Computed values

At the optB88-vdW level, the neutral V_Se defect in TiSn2Se6 [#148] (36-site supercell) shows a mean density of states in a window of roughly ±0.4 eV centred on EF of 0.379 states/eV per atom.
At the DFT-LDA level, the neutral C_i defect in Zr3CN [#148] (30-site supercell) shows a mean density of states in a window of roughly ±0.4 eV centred on EF of 0.508 states/eV per atom.
According to DFT-LDA, the neutral Sn_Au defect in AuCu3Sn4 [#5] (32-site supercell) has a mean density of states in a window of roughly ±0.4 eV centred on EF of 0.346 states/eV per atom.
At the PBE+rVV10L level, the neutral H_i defect in MoIr [#166] (32-site supercell) shows a mean density of states in a window of roughly ±0.4 eV centred on EF of 0.805 states/eV per atom.
According to GGA-PBEsol, CuNi7 [#225] has a mean density of states in a window of roughly ±0.4 eV centred on EF of 1.452 states/eV per atom, a spin polarization near the Fermi level of -55.73 % and a maximum spin magnetic moment on a single atom of 0.601 μ_B.
According to optB88-vdW, the neutral V_Mo defect (site 1 of 2) in Mo3ReS8 [#44] (24-site supercell) has a mean density of states in a window of roughly ±0.4 eV centred on EF of 0.464 states/eV per atom.
At the PBE+D3(BJ) level, the neutral Te_Pt defect in 1T-platinum ditelluride (27-site supercell) (remark: doubtful: the average over energy may be far from the value at the Fermi level itself, and can even change the other way) shows a mean density of states in a window of roughly ±0.4 eV centred on EF of 0.433 states/eV per atom.
At the GGA-PBEsol level, a neutral Cs vacancy in CsAgF3 [I4/mcm] (30-atom cell) shows a mean density of states in a window of roughly ±0.4 eV centred on EF of 0.217 states/eV per atom.
According to r2SCAN+SOC, a neutral Pt vacancy (site 1 of 2) in Pt3Ag [Cmmm] (under +0.5% of biaxial strain in the (110) plane, 32-atom cell) has a mean density of states in a window of roughly ±0.4 eV centred on EF of 0.838 states/eV per atom.
According to WC, the neutral Si_i defect in NiSi2 (nickel disilicide) [#225] (24-site supercell) has a mean density of states in a window of roughly ±0.4 eV centred on EF of 0.329 states/eV per atom.
According to r²SCAN, Si2CSn [Cm] has a mean density of states in a window of roughly ±0.4 eV centred on EF of 0.207 states/eV per atom.
According to rVV10, C54 titanium digermanide [#70] has a mean density of states in a window of roughly ±0.4 eV centred on EF of 0.391 states/eV per atom.
According to GGA-PBEsol, Ta substituting for Re in cubic ReO3 [Pm-3m] (1 in 8) (remark: doubtful: the k-mesh, or the interpolation on it, may be too coarse) has a mean density of states in a window of roughly ±0.4 eV centred on EF of 0.222 states/eV per atom.
According to GGA-PBEsol, AlBNSb [R3m] has a mean density of states in a window of roughly ±0.4 eV centred on EF of 0.156 states/eV per atom.
According to GGA-PBE, PtAuSn6Ge2 [#1] (remark: doubtful) has a mean density of states in a window of roughly ±0.4 eV centred on EF of 0.397 states/eV per atom.
According to GGA-PBE, the neutral V_Ti defect in TiN (titanium nitride) [#139] (32-atom supercell at -4.5% (001) epitaxial strain) has a mean density of states in a window of roughly ±0.4 eV centred on EF of 0.364 states/eV per atom.
According to GGA-PBEsol, Zr substituting for Ti in HfTiN2 [P4/mmm] (12.5% Zr) has a mean density of states in a window of roughly ±0.4 eV centred on EF of 0.373 states/eV per atom.
At the WC level, the neutral V_Mo defect in MoAl5 [#182] (48-site supercell) shows a mean density of states in a window of roughly ±0.4 eV centred on EF of 0.245 states/eV per atom.
At the GGA-PBEsol level, Cl substituting for Te in PtSTe [P3m1] (1 in 9) shows a mean density of states in a window of roughly ±0.4 eV centred on EF of 0.313 states/eV per atom.
At the PBE+rVV10L level, Si2CGe [#156] shows a mean density of states in a window of roughly ±0.4 eV centred on EF of 0.238 states/eV per atom.
According to GGA-PBE, GaBSb2 [P-4m2] has a mean density of states in a window of roughly ±0.4 eV centred on EF of 0.066 states/eV per atom.
According to r²SCAN, the Zr_Ti defect in HfTi2N3 [#139] (with 25% zirconium) has a mean density of states in a window of roughly ±0.4 eV centred on EF of 0.362 states/eV per atom.
At the r2SCAN+rVV10 level, a neutral Se vacancy (next to 3 Nb) in NbWSe2Te2 [P3m1] (24-atom cell) shows a mean density of states in a window of roughly ±0.4 eV centred on EF of 0.251 states/eV per atom.
According to GGA-PBEsol, Ir substituting for Pt (site 2 of 2) in PtPdGeSi [Pm] (1 in 8) has a mean density of states in a window of roughly ±0.4 eV centred on EF of 0.260 states/eV per atom.
At the DFT-LDA level, As substituting for Ge (site 4 of 4) in Si3CGe2 [Cm] (25% As) shows a mean density of states in a window of roughly ±0.4 eV centred on EF of 0.185 states/eV per atom.
According to r²SCAN, the neutral V_Fe defect in TiFe [#221] (32-site supercell) has a mean density of states in a window of roughly ±0.4 eV centred on EF of 0.297 states/eV per atom.
According to r²SCAN, a neutral Si-on-Ti antisite in C49 TiSi2 [Cmcm] (30-atom cell) has a mean density of states in a window of roughly ±0.4 eV centred on EF of 0.283 states/eV per atom.
At the r²SCAN level, the neutral V_Ti defect in TiW2 [#65] (36-site supercell) shows a mean density of states in a window of roughly ±0.4 eV centred on EF of 0.901 states/eV per atom.
At the PBE+D3(BJ) level, Hf3SnSe8 [P-3m1] shows a mean density of states in a window of roughly ±0.4 eV centred on EF of 0.180 states/eV per atom.
According to GGA-PBEsol, Na2PtAs2 [Cmcm] has a mean density of states in a window of roughly ±0.4 eV centred on EF of 0.222 states/eV per atom.
According to GGA-PBE, NiCuAl2 [#123] has a mean density of states in a window of roughly ±0.4 eV centred on EF of 0.244 states/eV per atom.
According to r²SCAN, Hf3ZrMo8 [R3m] has a mean density of states in a window of roughly ±0.4 eV centred on EF of 0.538 states/eV per atom.